DFT results

r²SCAN run on AuInSn in F-43m finished: net moment = 0.00 μB per atom
r²SCAN run on CoPdPt in P-3m1 finished: density = 14.26 g/cm³, energy above competing phases = 59 meV/atom, cohesive energy = 4.88 eV/atom, states at Fermi level = 0.85 per eV per atom
r²SCAN run on Cu3Pt3Ru4Ir2O24 in P2 finished: net moment = 0.00 μB per atom
r2SCAN+rVV10 run on Ta2Ni10BiSe3 in Amm2 finished: density = 9.59 g/cm³, energy above competing phases = 24 meV/atom, cohesive energy = 5.08 eV/atom, states at Fermi level = 0.34 per eV per atom
r²SCAN run on Fe16Ag2Ga5Te4 in P4/mmm finished: volume = 15.8 Å³ per atom
r²SCAN run on Ni2Th7O12 in Cmmm finished: volume = 15.3 Å³ per atom
HSE06 run on LaAgO2 in R-3m finished: volume = 19.4 Å³ per atom
r2SCAN+D4 run on Ta3Nb2O11ClF in P1 finished: energy of formation = -2.92 eV per atom